Simulation summary

Calculations on an I atom (bonded to Hf, and to Ni of the surface; one of 2 alike) of intact adsorbed HfI4 on bare, unpassivated NiSi(010) (space group No. 62, Pnma setting, b shortest) (at a coverage of 0.89/nm²) with r2SCAN on r2SCAN+rVV10 geometries (remark: the thin slab distorts; the surface is metastable, as it has a lower form; partly dissociated, with a bond stretched by over 18%; at best metastable, as a reacted form is lower) yield a Bader charge of I (ground state) of -0.46 e, a Bader charge of I (with the core hole, counting its charge) of 0.01 e and an adsorbate's gain of Bader electrons with the core hole (which overstates the charge transfer) of 0.70.
Calculations on Al3Sc (Pm-3m) (L1_2 structure, at 4 GPa hydrostatic pressure, uniaxial tension along [111], other stresses relaxed, stress and strain measured from the pressurized state) with RPBE (remark: not checked against measurements; in r2SCAN an instability sets in before the peak) yield an ideal tensile strength (first peak of the true stress) of 18.0 GPa and an engineering tensile strain at the peak stress of 30 %.
Calculations on an O atom (bonded to 1 Ga and 2 Zn; 2.74 Å from the defect) at interstitial H (charge -1; as H on metal; nearest metals Ga at 1.6 Å, In at 2.1 Å, Zn at 2.9 Å, Zn at 3.4 Å and Zn at 3.4 Å) in a-In–Ga–Zn–O with cation ratio In:Ga:Zn = 1:2:1 with LAK on r2SCAN geometries (remark: such values missed their lab check; a learned potential made the glass; usually not the lowest form at this charge; includes a lasting rearrangement of the glass) yield a quadrupole coupling C_Q of ¹⁷O of 5.59 MHz.
With r2SCAN+rVV10, we obtain for a zero-bias junction of FE Hf0.5Zr0.5O2(001) (Pca2_1) with O-terminated RuO2(100) on both sides (8 cation planes thick, ordered alloy, rutile RuO2 strained to fit the film, abrupt single-domain model, polarization counted from cubic fluorite, with 1/2 O added and 1/2 H added for each outermost cation at its top interface) (remark: not checked against measurements) a voltage on the top electrode that makes both polarities equally stable (to first order) of 0.93 V.
Calculations on H2O(ads) → OH(ads) + H(ads) on Ru(10-15) at a PhEt precoverage of 1.8 nm⁻² (1.69 nm² cell, PhEt: ethylbenzene) with r2SCAN+rVV10//rev-vdW-DF2 (remark: the same calculation in rev-vdW-DF2 missed its lab check on clean surfaces' barriers; any barrier to entering the layer is left out) yield an energy of the transition state relative to the gas-phase reactant of -0.03 eV.
With r2SCAN on r2SCAN+rVV10 geometries, we obtain for one H2O molecule in amorphous phase of MgAl2O4 (deepest energy well in a single cell, centered 1.85 Å from the closest atom of the undisturbed matrix, with a closest contact of 1.48 Å between H and O) (remark: not checked against measurements; a learned potential made the glass; bonds of the glass change; for the intact gas, which may also react with the glass) a solution energy (from the free gas, negative if bound) of -0.05 eV.
Calculations on Cl_C in 4H-SiC (polytype: 4H, site: C (hexagonal), charge: -1 e) with HSE06 (remark: from a small supercell, whose images affect the defect strongly) yield a distance from Cl to Si (the 2 nearest Si) of 2.18 Å, a stretching force constant between Cl and Si (the 2 nearest Si) of 5.2 eV/Å², a distance from Cl to Si (the 3rd nearest Si) of 2.57 Å, a stretching force constant between Cl and Si (the 3rd nearest Si) of 1.1 eV/Å², a distance from Cl to Si (the 4th nearest Si) of 2.64 Å and a stretching force constant between Cl and Si (the 4th nearest Si) of 1.4 eV/Å².
With rev-vdW-DF2, we obtain for CH3CH2OH* → CH3CHOH* + H* on Rh(111) already carrying 3.0 × 10¹⁴ CH2CHCH2/cm² (surface cell area 1.01 nm²) (remark: this method missed its lab check on clean surfaces' barriers) an activation barrier from the adsorbed reactant of 0.71 eV and a reverse activation barrier from the separately adsorbed products of 0.54 eV.
With LAK on r2SCAN geometries, we obtain for a Ga atom (bonded to 5 O; 3.62 Å from the defect) at an O vacancy (charge +2; the missing O was bonded to 3 Ga; nearest metals Ga at 2.4 Å, Ga at 2.8 Å, Ga at 2.9 Å, Ga at 3.2 Å and Ga at 3.3 Å) in a-In–Ga–Zn–O with cation ratio In:Ga:Zn = 1:4:1 (remark: such values missed their lab check; a learned potential made the glass; includes a lasting rearrangement of the glass) a quadrupole coupling C_Q of ⁷¹Ga of -15.6 MHz.
With r2SCAN ΔSCF, we obtain for a Hf atom (bonded to 5 O at 2.05 to 2.27 Å and 1 H at 2.22 Å; bonded to the added H; 2.0 Å into the orthorhombic Hf0.5Zr0.5O2 from the electrode's outer plane that the polarization points towards) at interstitial H (1.4 Å outside the electrode's outer plane that the polarization points towards) in a stack of Hf0.5Zr0.5O2 (orthorhombic) between two W(001) contacts (remark: atoms' shifts narrowly missed their lab check; one small model of the interface; without the defect, a final state screened by an electron from the metal, up to 1 eV under the poorly screened one; a final state screened by an electron from the metal, up to 1 eV under the poorly screened one; the frozen core made Hf's shifts 21% too large in test molecules) a core-level Hf 4f binding-energy shift (relative to the same atom without the defect) of 0.16 eV.
With HSE06 on r2SCAN geometries, we obtain for an O atom (neighbours Zn at 1.97 Å (which has 4 O), In at 2.09 Å (3 O), In at 2.31 Å (6 O), In at 2.40 Å (5 O); 3.37 Å from the defect) at an O vacancy with one H 2.7 Å away (charge 0; as H on metal; the missing O was bonded to 3 In; the metals nearest to the vacant site are In at 1.7 Å, Zn at 2.4 Å, In at 2.5 Å, Zn at 2.5 Å and Zn at 3.2 Å) in a-In-Zn-O (cation ratio In:Zn = 2:1) (remark: not checked against measurements; a learned potential made the glass; the structure isn't a minimum in HSE06; it may ionize in a larger cell; this form is never the stable one in HSE06) an isotropic ¹⁷O hyperfine coupling of -24.4 MHz, a principal ¹⁷O hyperfine value (smallest in size) of -11.5 MHz, a principal ¹⁷O hyperfine value (middle in size) of -11.7 MHz and a principal ¹⁷O hyperfine value (largest in size) of -50.0 MHz.
Calculations on the etch step (*Si)(*SiH)2Si(OCH3) + H2O(g) → (*Si)(*SiH)Si(OCH3)(OH) + *SiH2 (H2O breaking the Si-Si chain bond) on (110) surface of silicon with every outermost atom terminated by a single hydrogen atom (1.25 nm² surface cell) with r2SCAN+rVV10 (remark: its k-points omit Γ, so the gap may be too wide) yield a highest occupied level of the slab (before the step, relative to vacuum) of -5.06 eV and a lowest unoccupied level of the slab (before the step, relative to vacuum) of -2.97 eV.